DFT results

harmonic transition-state theory on optB88-vdW//rev-vdW-DF2 gives the reaction NiCp2* + H* → Ni(Cp)* + CpH* on Ni/Si-terminated NiSi(010) (axes b < a < c) (remark: the same calculation in rev-vdW-DF2 missed its lab check on barriers; the path may rise further; a much lower path may exist; only an estimate, as no saddle converged) a log10(k_f/s⁻¹) at 200 °C, per site at unit coverages of -3.9, a log10(k_f/s⁻¹) at 300 °C, per site at unit coverages of -0.9, a log10(k_f/s⁻¹) at 400 °C, per site at unit coverages of 1.1 and a log10(k_rev/s⁻¹) at 300 °C, per site at unit coverages of -20.0.
r2SCAN+rVV10 predicts that one HF molecule in GeO2 (amorphous) (at one cell's lowest site, centred 2.43 Å from the nearest atom of the undisturbed glass, closest contact H to O 1.50 Å, at rest) (remark: a learned potential made the glass) has a highest harmonic eigenfrequency of the guest with the glass immobilised of 2880 cm⁻¹, a 2nd highest harmonic vibrational wavenumber of the guest in the rigid glass of 1020 cm⁻¹, a 3rd highest harmonic vibrational wavenumber of the guest in the rigid glass of 810 cm⁻¹, a harmonic vibrational frequency of the guest's 4th highest mode with the glass atoms frozen of 290 cm⁻¹, a harmonic vibrational frequency of the guest's 5th highest mode with the glass atoms frozen of 200 cm⁻¹ and a harmonic vibrational frequency of the guest's 6th highest mode with the glass atoms frozen of 140 cm⁻¹.
r²SCAN predicts that orthorhombic ZrSi2 (Cmcm) (C49 structure, axes c < a < b, in shear on (100) along [001], other stresses relaxed) has a strain energy at 1.4% shear strain of 1.3 meV/atom, a strain energy at 3.5% shear strain of 7.9 meV/atom, a strain energy at 7% shear strain of 31.1 meV/atom and a strain energy at 10.5% shear strain of 68.1 meV/atom.
HSE06 on r2SCAN geometries gives a Zn atom (neighbours O at 1.86, 1.87 and 1.92 Å; nearest metal Zn at 2.75 Å; 2.21 Å from the defect) at an O vacancy (charge +2; the missing O was bonded to 4 Zn; nearest metals Zn at 2.2 Å, Zn at 2.2 Å, Zn at 2.3 Å, Zn at 2.6 Å and In at 2.9 Å) in amorphous oxide of In and Zn in the atomic ratio 1:5 (remark: such values missed their lab check; a learned potential made the glass) a ⁶⁷Zn quadrupole coupling constant (C_Q) of 53.7 MHz and a quadrupolar asymmetry parameter η_Q of 0.43.
r2SCAN+rVV10 gives La- and H-doped o-ZrO2 (Pca2₁), La on 6.25% of cation sites and H on 3.12% of anion sites (stress-free, one quasi-random Zr30La2O62H2 cell, uniform polarization reversal with the polar and spacer layers swapping roles) a volume per cation at the transition state of 34.70 Å^3 and a calculated band gap (at the transition state) of 4.38 eV.
RPBE on r2SCAN geometries gives dissolved Ca in MoSi2 (I4/mmm) (rich limits set by the pure elements or spontaneous vacancies, ignoring other compounds) (remark: the same calculation in r2SCAN missed its lab check; may not be converged with the cell's size; this route is in doubt) an activation energy for Si-vacancy-mediated diffusion at equilibrium under Mo-rich conditions, referenced to the most stable site of 1.79 eV and a Q (V_Si mechanism, equilibrium, Si-rich, from the most stable site) of 2.98 eV.
r2SCAN + T-matrix and Boltzmann transport gives Ta substituting for Al (Ta_Al) in AlN (charge +1, 1 unpaired electron, no free-carrier scattering, 1e20 defects/cm³, averaged over directions) (remark: this method missed its lab check on dopants that give free carriers; the defect's scattering is probably a little low; leaves out scattering by the defect's spin or reorientation; the force constants are rough) a lattice thermal conductivity κ_L at 200 K of 125 W m⁻¹ K⁻¹, a lattice thermal conductivity κ_L at 400 K of 86.3 W m⁻¹ K⁻¹ and a lattice thermal conductivity κ_L at 600 K of 65.4 W m⁻¹ K⁻¹.
optB88-vdW//rev-vdW-DF2 gives SiH3Cl* dissociation to SiH2Cl* + H* on the Ru/Si termination of CsCl-type RuSi(110), Cl-precovered at 7.2 nm⁻² (0.97 nm² cell) (remark: the same calculation in rev-vdW-DF2 missed its lab check on clean surfaces' barriers; the layer rearranges into a higher form than its reference, and a lower one may exist; the surface itself rearranges) an activation energy from the adsorbed reactant of 0.27 eV.
HSE06 on r2SCAN geometries gives an O atom (bonded to 3 In at 2.08 to 2.26 Å) in amorphous oxide of In and Ga in the atomic ratio 3:1 (defect-free, quenched sample 8) (remark: such values missed their lab check; a learned potential made the glass) an oxygen-17 quadrupolar coupling C_Q of 4.70 MHz.
PBEsol on HSE06 geometries predicts that a pair made of Hf substituting for Si and interstitial O (Hf_Si–O_i) in alpha-quartz SiO2 (P3221) (charge +2, spin 1, about C1 symmetry, nucleus: Si with 4 O at 1.56 to 1.90 Å, 2.73 Å from the atom with the most spin) (remark: the isotropic part lacks core polarization) has a ²⁹Si isotropic hyperfine coupling constant of -17.3 MHz and an axial spin-dipolar term b of the ²⁹Si A-tensor (A∥ = a_iso + 2b) of -2.90 MHz.
optB86b-vdW on r2SCAN geometries gives Sb in an interstitial position (Sb_i) in tetragonal Ti2N (P42/mnm) (remark: not checked against measurements) a heat of solution of Sb from bulk antimony of 5.48 eV.
r2SCAN+rVV10 predicts that the band of the Pt-C stretch of CH3 bonded to Pt (one mode per cell) at the reacting site after the step Pt(MeCp)Me3 → Pt(MeCp)Me2* + Me* on p(2×2)-O on Ru(0001) at a quarter monolayer in hcp hollows (1.0 nm² cell) (remark: such values missed their lab check in r2SCAN+rVV10; the product may have lower forms) has a vibrational frequency in the harmonic approximation of 534 cm⁻¹ and a harmonic freq. (deuterated, H → D) of 491 cm⁻¹.